Calculated properties

low-cristobalite SiO2(101) (single-silanol coverage: 4.9 nm⁻²), band of the O-H stretch of OH bonded to Hf (the highest in wavenumber of 3 such; one mode per cell) at the reacting site before the step Hf-O-H* + GaMe3 → Hf-O-GaMe2* + CH4 (earlier: HfCl4 binds at O-H and loses Cl as HCl, then H2O replaces the grafted group's Cl with OH, releasing HCl (three times)), computational cell 1.6 nm² in area
functional: DFT (PBEsol)
remark: not checked against measurements; rough, from few k-points
in-plane infrared intensity Ix + Iy per cell: 78 km/mol